Computed values

1. Sc2Co2Si(100) surface in C2/c, No. 15, 12.7 Å film: PBEsol work function Φ 3.74 eV
2. Bi3AsSe3O4 in Amm2, No. 38: evGW0@r²SCAN computed Eg 1.21 eV
3. Hf2VMo3Si3 in Amm2, No. 38: BEEF-vdW mean atomic volume 15.8 A^3/atom
4. Cs3Cl2Br in P-3m1, No. 164: rMGGAC computed Eg 5.83 eV
5. ZrCuGeAs in P4/nmm, (100) surface, 5.5 Å film: HSE06 work function Φ 4.65 eV
6. silica in C2, No. 5: PBEsol lattice parameter a 7.626 angstrom, lattice constant b 11.99 angstrom, c 4.932 angstrom, cell angle beta (conventional cell) 113.8 deg
7. SrAuP in P-6m2: vdW-DF2 (remark: doubtful: it includes the strain energy of another functional's geometry) formation energy from the elements -0.89 eV per atom
8. Ir2CuZn5 in I4/mmm, No. 139, neutral Cu-on-Zn antisite defect (next to 4 Ir and 8 Zn), 32-atom cell: r²SCAN DOS near EF (about ±0.4 eV) 0.306 states/eV per atom
9. K2LiScCl6 in I4/m, No. 87, substitutional Tl impurity at the K site, 1 in 10: SCAN+rVV10 (remark: doubtful: it includes the strain energy of another functional's geometry) substitution energy 2.29 eV
10. Hf5Se4(110) surface in I4/m, No. 87, 7.3 Å film: r²SCAN (remark: doubtful) DOS near EF (about ±0.2 eV) 0.287 states/eV per atom
11. MgSnPAs in Cc, (010) surface, 8.5 Å film: optPBE-vdW computed Eg 1.05 eV
12. W2MoS4Te2, 2D sheet: GW (G0W0 from r²SCAN) computed largest eigenvalue gap in the neighborhood of the Fermi level 2.229 eV, computed ε(lowest unoccupied) − ε(highest occupied) 2.229 eV
13. ZrSe2I2 in C2/m, No. 12, 2D sheet, 1 layer: HSE03+SOC ionisation energy 6.07 eV
14. Te2Se in P63mc, No. 186, 2D sheet, 1 layer: LDA (remark: doubtful) ionisation energy 5.93 eV
15. BaPtGa2(11-20) surface in R-3m, No. 166, 8.6 Å film: HISS+SOC (remark: doubtful: it includes the strain energy of another functional's geometry) surface formation energy 0.89 J/m²
16. tungsten tetrachloride in C2/m, No. 12: SCAN+rVV10 mean atomic volume 22.9 A^3/atom